Computed values

zirconium manganese sulfide Zr6MnS2 [P31m, #157], Ar_i^0 defect, cell size N_atoms = 27 by hybrid DFT (HSE06) => N(E) within ~0.4 eV of EF 0.524 states/eV per atom, spin polarization ratio near the Fermi energy -4.64 %, max. atomic spin moment ms 3.079 Bohr magnetons
CaBi2ZrO6 [R3], neutral Zr-on-Bi antisite (site 2 of 2), 30-atom cell, from the pure elements by DFT-PBEsol => ΔEf -4.70 eV
Rb2PbO3 [Pnma], (110) surface, 7.9 Å film by HSE03 (remark: doubtful: it includes the strain energy of another functional's geometry) => surface energy γ 0.31 J/m^2
Al3Cu2CoZrSc2 [Amm2, #38] by DFT (r2SCAN) => cell length a 3.998 Å, lattice constant b 11.35 Å, unit-cell parameter c 6.456 Å, mass density 5.080 g/cm³, avg. NN distance rNN 2.561 Å, separation of the closest pair of atoms 2.515 Å
VPt9Pd2 intermetallic [P4/mmm, #123], Fe_V defect, on 1 of 4 sublattice sites by OFR2 (remark: doubtful: it includes the strain energy of another functional's geometry) => substitution energy E_sub 1.12 eV
CaCu4Zn4 intermetallic [I4/m, #87], (100) face, slab thickness = 8.2 Å by HSE03 => calculated bandgap 0.00 eV
Ge7Si [Pm], neutral Si vacancy, 32-atom cell by DFT (LDA) (remark: doubtful) => cell spin magnetic moment 0.000 Bohr magnetons, max. atomic spin moment ms 0.000 Bohr magnetons
iron germanide Fe9Ge [C2/m, #12] by MACE-MPA-0 (machine-learned potential) => mean atomic volume 12.0 Å3/atom
magnesium cadmium zinc telluride MgCdZn4Te6 [Pmm2, #25], Te_i^0 defect, cell size N_atoms = 24 by WC => calculated largest spacing between adjacent energy levels near the Fermi level 0.533 eV, calculated E_gap (HOMO-LUMO) 0.533 eV
PdAu intermetallic, slab cut parallel to the (100) plane, thickness ≈ 9 Å, indexed as {0001} in the underlying hexagonal cell, Cu substituted for the outermost Au by hybrid DFT (HSE06) => N(E) within ~0.2 eV of EF 0.376 states/eV per atom
Ba3Sb2O [Pbam, #55], Sn_Sb defect (site 1 of 2), on 1 of 16 sublattice sites by DFT (r2SCAN) => cell length a 12.63 Å, lattice constant b 12.88 Å, unit-cell parameter c 5.077 Å, mean dopant–nearest-neighbour distance 2.865 Å, volumetric strain based on volume per atom 0.497 %
HfIn2 intermetallic [P4/mmm, #123], C_i^0 defect, cell size N_atoms = 24 by r2SCAN+D3(BJ) => N(E) within ~0.4 eV of EF 0.553 states/eV per atom
AlGa2BAs4 [Cm, #8], Cu_i^0 defect, 48-site supercell, all Δμ = 0 relative to the elemental phases by hybrid DFT (HSE06) (remark: doubtful: it includes the strain energy of another functional's geometry) => ΔEf 1.92 eV
francium potassium niobium oxide FrK2NbO4 [I-42m, #121] by DFT-PBEsol => E_form -2.20 eV/atom
Sc4AuSe3 [P2/c], neutral Au vacancy, 32-atom cell, from the pure elements by PET-OMat-S (machine-learned potential) => ΔEf 1.92 eV
Nb3Ru4Al intermetallic [P4/mmm, #123], (110) face, slab thickness = 8.7 Å by r2SCAN+SOC (remark: doubtful) => N(E) within ~0.2 eV of EF 0.513 states/eV per atom
SrGa5 [P6/mmm], (11-20) surface, 9.1 Å film by hybrid DFT (HSE06) => work function 3.38 eV
ScGeO [P4/nmm, #129], (100) face, slab thickness = 5.5 Å by mBEEF => work function 3.29 eV
Al2Ga3PSb4 [R3m, #160], (11-20) face, slab thickness = 6.4 Å by HISS+SOC => calculated bandgap 0.75 eV
TiNi4Al5 [P4/mmm] by DFT (LDA) => calculated bandgap 0.00 eV
Ni2Ga2Al intermetallic, slab cut parallel to the (11-20) plane, about 8 Å thick, orientation given in the ordered crystal's axes, with tin in place of the outermost aluminum by DFT (r2SCAN) => N(E) within ~0.2 eV of EF 0.396 states/eV per atom
RaB2SnO6 [R-3, #148], B_i^0 defect, cell size N_atoms = 40 by optB88-vdW => cell spin magnetic moment 1 Bohr magnetons, max. atomic spin moment ms 0.386 Bohr magnetons
AuCuZn2 intermetallic [Pmmn, #59], (100) face, slab thickness = 4.4 Å by PET-OMAD-S (machine-learned potential) => surface energy γ 1.00 J/m^2
platinum palladium silicide PtPdSi2 [Pmc2_1, #26], (010) face, slab thickness = 12.0 Å by DFT (r2SCAN) => work function 4.79 eV